DFT results

monoclinic HfS2Se3TeZr2 in Cm by HSE06+D3(BJ) (remark: doubtful: it includes the strain energy of another functional's geometry) → mixing energy relative to HfZr2S2Se4 and HfZr2S2Te4 in the Cm structure 5.004 meV atom⁻¹